Computed values

With SOGGA, we obtain for CsRb2LuI6 (space group No. 146) (remark: doubtful) a hole conductivity effective mass (directional harmonic mean) of 5.224 m_e.
With PET-OMat-S (machine-learned potential), we obtain for PbSn3Te4 (space group No. 65) an arithmetic mean of the Voigt and Reuss shear moduli of 20.05 GPa, a Hill-averaged Young's modulus of 51.10 GPa, an isotropic Poisson ratio (VRH) of 0.274, a polycrystalline longitudinal sound velocity of 3.115 km s⁻¹, an isotropic aggregate VS of 1.737 km s⁻¹ and a Debye temperature derived from elastic moduli of 178.6 K.
With DFT-HSE06, we obtain for TlAsSe2 (space group R3m) (remark: without LO-TO splitting) a highest-frequency Γ mode without LO–TO splitting of 215 1/cm.
Calculations on YRhAuAg (space group No. 47) with DFT-HSE06 yield an E_f of -0.6 eV/atom.
With r²SCAN+D3(BJ), we obtain for SrGaAlSe4 (space group P4/nbm) (remark: without LO-TO splitting) a highest-frequency Γ mode without LO–TO splitting of 407 1/cm.
Calculations on La3O4I (space group No. 123) (at the lattice parameters of La3O4At) with DFT-HSE06 yield a calculated band gap Eg of 4.1 eV.
With r²SCAN-L, we obtain for BaCa2Mg (space group No. 123) a density of states N(E) averaged over approximately EF ± 0.2 eV of 1.321 states/eV per atom and a Fermi velocity averaged over the Fermi surface of 2.685 10⁵ m/s.
Calculations on NaLiGa2S4 (space group No. 82) with PBE0 yield a calculated minimum vertical band gap of 4.730 eV.